DFT results

[r2SCAN+U+rVV10] RbCdFeCl5 (space group #15): distance between the nearest iron and chlorine atoms = 2.32 Å, distance between the nearest cadmium and chlorine atoms = 2.50 Å, distance between the nearest rubidium and chlorine atoms = 3.19 Å